Calculated properties

- first intermediate in the aqueous cleavage of the Si-As bond of SiH2(OH)-AsH2 (a cluster model of arsenic-doped silicon) by NH2O⁻, 3 further explicit waters, etchant at 1 mol/L, associative path; at this point: adduct: B3LYP-D4/C-PCM distance between the central Si and the leaving As 2.416 Å
- (0001)-oriented hexagonal La$_{2}$O$_{3}$ with a hydroxylated surface (OH coverage: 10.0 nm⁻²), band of the antisymmetric La-O stretch of OH bonded to three La (mixed with the bend of OH bonded to three La; one mode per cell) at the reacting site before the step O-H* + SiMe3(NMe2) → O-SiMe3* + HNMe2, slab model with a cell area of 1.2 nm²: GGA-PBEsol (remark: such values missed their lab check in r2SCAN+rVV10; one of several forms of this termination; less sure, as it couples to atoms that were held) harmonic frequency 399 1/cm
- 4H-SiC, migration of the S$_\text{Si}$–Va$_\text{Si}$ pair, path: the lowest for long-range travel within one plane, charge +1: r²SCAN (remark: a rival form or path lies close; the supercell may bias an open shell's anisotropy; not checked against measurements) lowest eigenvalue of the saddle-point elastic dipole tensor relative to the orientation-averaged ground state (positive for lattice expansion) -2.1 eV, ΔP$_{2}$ (ΔP$_{1}$ ≤ ΔP$_{2}$ ≤ ΔP$_{3}$), principal values of the saddle-point elastic dipole minus the orientation-averaged ground-state dipole, positive = expansive 5.8 eV, max. principal value of the migration dipole tensor, transition state minus orientational average of the ground state (> 0 for expansion) 29.3 eV
- single Mn atom adsorbed on monolayer MoSe$_{2}$, not reacted with the substrate: rev-vdW-DF2 (remark: the same calculation in r2SCAN+rVV10 missed its lab check) adatom binding energy E$_{b}$, free-atom reference (positive = bound) 0.73 eV
- orthorhombic Ni$_{2}$Si (Pnma, #62), Ni$_\text{i}$ center: RPBE + transition-state theory with r²SCAN vibrations (remark: the same calculation in r2SCAN missed its lab check on diffusion in compounds) log10 of the defect diffusion coefficient along the b axis in cm²/s at 300 °C -4.4
- rutile SnO$_{2}$ (P4$_{2}$/mnm, #136), (In$_\text{Sn}$–In$_\text{Sn}$) defect complex, charge +1, spin 3/2, about C1 symmetry, nucleus: Sn with 6 O at 2.01 to 2.17 Å, 3.79 Å from the atom with the most spin: r²SCAN on HSE06 geometries (remark: a lower, rearranged state exists; a state with opposed spins is lower; the ground state is unsure; the isotropic part lacks core polarization) isotropic ¹¹⁹Sn hyperfine coupling constant A$_{iso}$ 45.2 MHz, anisotropic part (A∥ − a)/2 of the ¹¹⁹Sn hyperfine interaction 1.70 MHz
- low quartz (SiO$_{2}$), (Sn$_\text{Si}$–Hf$_\text{Si}$) defect complex, charge -1, spin 1/2, about C1 symmetry, nucleus: Hf with 4 O at 1.87 to 1.94 Å, part of the defect, 3.49 Å from the atom with the most spin: HSE (remark: a lower, rearranged state exists) net spin within the atom's Voronoi cell 0.002 electrons, d-orbital spin population in the atom's PAW sphere 0.001 electrons
- dissociation of adsorbed SiHCl$_{3}$ into adsorbed SiCl$_{3}$ and H on the F-covered, Si-terminated TaSi$_{2}$(10$\bar{1}$2) surface (15.7 F nm⁻²), periodic surface cell of 1.53 square nanometres: rev-vdW-DF2 (remark: this method missed its lab check on clean surfaces' barriers; the layer has a lower arrangement that the search missed; the surface itself rearranges; counts from the reactant's rearranged layer; the top may be too high, as its layer is in a higher form than the reactant's; the search may have missed a lower arrangement of the layer; may include a further rebuilding of the surface) energy of the activated complex relative to the reactant in the gas phase 1.67 eV